At the DFT-r2SCAN level, ZnCr5Se8 in F-43m shows a per-atom electron population of the occupied Zn(3d) states of 10, a centroid of the occupied Zn 3d PDOS (EF = 0) of -7.33 eV, a per-atom electron population of the occupied Cr(3d) states of 4.7, a centroid of the occupied Cr 3d PDOS (EF = 0) of -2.32 eV, a per-atom electron population of the occupied Se(4p) states of 4.7 and a centroid of the occupied Se 4p PDOS (EF = 0) of -3.25 eV.
At the r2SCAN+rVV10 level, Ca2Y4Sb3N2 in I4/mmm, #139 shows a theoretical SOC-corrected band gap of 0.00 eV.
According to r2SCAN+U, Ag2NiPO4 in Pmn2_1, #31 has a volume dependence of the magnetic moment, ∂ln m/∂ln V of 0.09 and a hydrostatic bulk modulus of 63.2 GPa.
At the DFT-HSE06 level, RbBiTe2 in R-3m, #166 shows a theoretical band gap of 1.60 eV.
According to DFT-r2SCAN, Hf4TlInC2 in P-6m2, #187 has a Hf 5d partial density of states at the Fermi level per eV per Hf atom of 0.36, a Tl 6s partial density of states at the Fermi level per eV per Tl atom of 0.030, a Tl 6p partial density of states at the Fermi level per eV per Tl atom of 0.11, an In 5s partial density of states at the Fermi level per eV per In atom of 0.029, an In 5p partial density of states at the Fermi level per eV per In atom of 0.11 and a C 2p partial density of states at the Fermi level per eV per C atom of 0.029.
At the DFT-r2SCAN level, Sc2Mo4Zn3C3 in C2/c shows a ħω_p of 2.37 eV, a Fermi velocity vF (rms) of 2.49 ×10⁵ m/s, an interconnect figure of merit ρλ of 23.8 ×10⁻¹⁶ Ω m², a minimum plasma energy ħω_p of 1.68 eV, a maximum plasma frequency of 2.65 eV and a resistivity–mean free path product along the best axis of 19.2 ×10⁻¹⁶ Ω m².
According to DFT-r2SCAN, ScHf3C2Se2 in P3m1 has an average Bader volume per Sc atom of 10.2 Å3, an average Bader volume per Hf atom of 12.7 Å3, an average Bader volume per C atom of 15.7 Å3 and an average Bader volume per Se atom of 24.0 Å3.
According to DFT-r2SCAN, Mg2AgAu4Al in R-3m, #166 has a shear modulus μ of 26.2 GPa, a Young's modulus E of 72.9 GPa, a Poisson's ratio (μ) of 0.39, a D_calc of 11.8 g/cm³, a hydrostatic bulk modulus of 110 GPa and an AU of 7.3.
According to r2SCAN shifted to the HSE06 gap, Ag4PbP10 in R3m has a theoretical excess of the optical onset over the energy gap of 1.01 eV, a threshold energy for direct absorption of 10 per micrometer of 2.13 eV, a 589 nm absorption coefficient due to k-conserving transitions of 8.2 per μm and an ideal solar cell efficiency for a 0.5 μm thick absorber with direct absorption only of 9.1 %.
According to DFT-r2SCAN, Ba2LaTeO6 in I4/m has a ħω_p of 1.91 eV, a Fermi velocity vF (rms) of 2.93 ×10⁵ m/s, an interconnect figure of merit ρλ of 41.4 ×10⁻¹⁶ Ω m², a minimum plasma energy ħω_p of 1.86 eV, a maximum plasma frequency of 2.01 eV and a resistivity–mean free path product along the best axis of 35.9 ×10⁻¹⁶ Ω m².
According to DFT-r2SCAN, LaFe5Ga7 in Imm2 has a saturation magnetization of 0.72 T and a DOS spin polarization at EF of -41 %.
According to r2SCAN+rVV10, K2Li2UTe4 in C2/m has a theoretical Eg^dir of 0.82 eV and a theoretical SOC-corrected band gap of 0.62 eV.